Computed values

a-InZnO (In:Zn = 2:1), O atom (bonded to 3 In; 3.35 Å from the defect) at an O vacancy holding two H (charge 0; as two H on metals; the missing O was bonded to 4 In; nearest metals In at 1.7 Å, In at 2.4 Å, In at 2.4 Å, In at 2.8 Å and Zn at 3.7 Å) / HSE06 on r2SCAN geometries (remark: such values missed their lab check; a learned potential made the glass; includes a lasting rearrangement of the glass) / ¹⁷O C_Q: 6.45 MHz
a-InGaO (In:Ga = 3:1), O atom (bonded to 4 In at 2.12 to 2.52 Å), quenched, defect-free, sample ID 8 / r²SCAN (remark: such values missed their lab check; a learned potential made the glass) / ¹⁷O C_Q: 2.10 MHz / EFG asymmetry parameter η: 0.30
amorphous Ga-Zn oxide (Ga:Zn = 1:1), O atom (bonded to 2 Ga and 1 Zn; 3.72 Å from the defect) at interstitial H (charge +1; as a hydroxyl; nearest metals Ga at 2.4 Å, Zn at 2.6 Å, Ga at 3.2 Å, Zn at 3.4 Å and Zn at 3.6 Å) / r²SCAN (remark: such values missed their lab check; a learned potential made the glass; includes a lasting rearrangement of the glass) / ¹⁷O C_Q: 5.43 MHz / EFG asymmetry parameter η: 0.25
amorphous In-Ga-Zn oxide (In:Ga:Zn = 2:1:2), O atom (neighbours Ga at 1.88 Å (which has 4 O), Zn at 1.92 Å (3 O), In at 2.06 Å (4 O); 2.83 Å from the defect) at an O vacancy (charge +2; the missing O was bonded to 2 In and 1 Zn; nearest metals In at 2.2 Å, In at 2.3 Å, Zn at 2.5 Å, Zn at 2.9 Å and Ga at 3.5 Å) / LAK on r2SCAN geometries (remark: such values missed their lab check; a learned potential made the glass) / ¹⁷O C_Q: 5.60 MHz / EFG asymmetry parameter η: 0.38
a-GaZnO (Ga:Zn = 1:5), O atom (bonded to 4 Zn at 1.95 to 2.01 Å), quenched, defect-free, sample ID 6 / HSE06 on r2SCAN geometries (remark: such values missed their lab check; a learned potential made the glass) / ¹⁷O C_Q: 2.21 MHz
amorphous In-Ga oxide (In:Ga = 1:2), O atom (bonded to 2 In and 1 Ga; 2.77 Å from the defect) at an O vacancy holding one H (charge -1; as H on metal; the missing O was bonded to 2 Ga; nearest metals Ga at 1.4 Å, Ga at 1.7 Å, Ga at 2.6 Å, In at 2.9 Å and In at 3.5 Å) / LAK on r2SCAN geometries (remark: such values missed their lab check; a learned potential made the glass; metals trap two of the electrons, and in HSE06 such forms are almost never as stable as charge +1) / ¹⁷O C_Q: 4.76 MHz
a-InGaZnO (In:Ga:Zn = 3:2:1), O atom (bonded to 1 In and 2 Ga; 2.83 Å from the defect) at an O vacancy (charge 0; the missing O was bonded to 2 In and 2 Ga; nearest metals Ga at 1.7 Å, Ga at 1.8 Å, In at 2.0 Å, In at 2.4 Å and In at 3.5 Å) / r²SCAN (remark: such values missed their lab check; a learned potential made the glass; includes a lasting rearrangement of the glass) / ¹⁷O C_Q: 4.58 MHz / EFG asymmetry parameter η: 0.37
a-InGaZnO (In:Ga:Zn = 10:1:1), O atom (bonded to 3 In; to 3 In and 1 Ga without the defect; 2.04 Å from the defect) at an O vacancy (charge +2; the missing O was bonded to 2 In and 2 Zn; nearest metals Zn at 2.2 Å, In at 2.3 Å, In at 2.5 Å, Zn at 2.5 Å and In at 3.4 Å) / HSE06 on r2SCAN geometries (remark: such values missed their lab check; a learned potential made the glass) / ¹⁷O C_Q: 5.90 MHz